r2SCAN+U gives Mn2TbBaO6 (Cmmm) a nearest neighbours (Mn–O) of 1.91 Å, a nearest neighbours (Tb–O) of 2.39 Å and a nearest neighbours (Ba–O) of 2.66 Å.
r²SCAN gives Al2Ag2Sr (P4/nmm) a nearest neighbours (Ag–Al) of 2.62 Å and a nearest neighbours (Sr–Ag) of 3.42 Å.